DFT results

With HSE06 hybrid DFT, we obtain for V4In3 (P6/mmm) (remark: not the ground state; doubtful) a computed energy gap of 0.0 eV.
With LAK, we obtain for PbTiF6 (Fm-3m) (+1.5% uniaxial strain along [001]) a computed energy gap of 4.5 eV.
Calculations on Al3NPAs (Cm) with HSE06 hybrid DFT yield a computed energy gap of 0.8 eV.
With WC, we obtain for Zn4SSeTe2 (Cm) (-1.5% uniaxial strain along [010]) a computed energy gap of 0.2 eV.
Calculations on ZrWSi (Ima2) with GAM yield a computed energy gap of 0.0 eV.
Calculations on LuInW2O8 (P-3m1) with r2SCAN meta-GGA yield a computed energy gap of 4.1 eV.
With GW (G0W0 from r²SCAN), we obtain for ScInAlN3 (P3m1) a computed energy gap of 3.0 eV.
Calculations on ZrTiNbN3 (I4mm) with HSE06 hybrid DFT yield a computed energy gap of 0.0 eV.
Calculations on NbV4W (F-43m) with HSE06 hybrid DFT yield a computed energy gap of 0.0 eV.
Calculations on Ba5SrS2Se4 (C2/m) with evGW0@r²SCAN yield a computed energy gap of 3.5 eV.
Experiment gives unstrained VC0.5 (alloy, orthorhombic, Pbcn) a band gap of 0 eV (a metal, no gap). With HISS, we obtain for CV2 (P-3m1) (-2.4% uniaxial strain along [11-20]) a computed energy gap of 0.0 eV.
With EV93, we obtain for CaAsPN4 (Cc) a computed energy gap of 3.4 eV.
Calculations on Ba2Fe2Rh2As3P (C2) with DFT (PBEsol) yield a computed energy gap of 0.0 eV.
With RS-DDH, we obtain for SnPbAuI7 (P1) a computed energy gap of 1.5 eV.
With DD-RSH-CAM, we obtain for MgZn3S3Se (R3m) a computed energy gap of 3.9 eV.
With GW (G0W0 from r²SCAN), we obtain for Al3Sb2As (Cm) a computed energy gap of 1.5 eV.